When Tl₂CrMnCl₆ (#123) is calculated with PBE, the length of lattice vector a is 5.043 Å and the unit-cell parameter c is 9.976 Å.
When substitutional As on the Ge site (As_{Ge}) in PbGe (#216) (substituted fraction x = 1/16) is calculated with PBE, the density of states within about 0.4 eV of the Fermi energy is 0.211 states/eV per atom.
When a two-dimensional structure of WSSe (#160) (2 ML) is calculated with SCAN (remark: doubtful), the valence band maximum below the vacuum level is 5.86 eV.
When a neutral Ga monovacancy (V_{Ga}) (site 1 of 2) in InGaAlN₃ (#156) (36-atom simulation cell) is calculated with LDA (remark: doubtful: the moment doesn't fit the electron count, so bands are partly filled on this k-mesh), the total spin moment ms of the cell is 2.183 μB and the largest atomic spin magnetic moment is 0.746 μB.
We ran r²SCAN on PbCdSSe (#160) and found that its formation energy is -0.62 eV/atom.
When the (100) surface of Hf₃CN₂ (#12) (9.7 Å thick film) is calculated with PBE, the workfunction is 3.40 eV.
We ran GFN1-xTB (tight binding) on HfTa₂Si₉C₁₂ (#157) and found that its density of states within about 0.4 eV of the Fermi energy is 0.306 states/eV per atom and its excess enthalpy over a mechanical mixture of P3m1 TaSi₃C₄ and P3m1 HfSi₃C₄ is -137.8 meV atom⁻¹.
We ran r²SCAN on InGaAlP₃ (#156) and found that its calculated max. energy gap near EF is 1.554 eV and its calculated HOMO-LUMO gap is 1.554 eV.